| crystal | symmetry | functional | result |
|---|---|---|---|
| TiTaW$_3$ | #8 | r2SCAN | first-neighbor distance r(W–W) 2.63 Å; minimum Ti–W interatomic distance 2.68 Å; minimum Ta–W interatomic distance 2.76 Å |
| Ir$_3$Cu | #12 | r2SCAN | number of 5d electrons per iridium atom in filled states 7.9; normalized first moment of the occupied Ir 5d projected density of states about E$_F$ -3.66 eV; number of 3d electrons per copper atom in filled states 9.7; normalized first moment of the occupied Cu 3d projected density of states about E$_F$ -2.93 eV |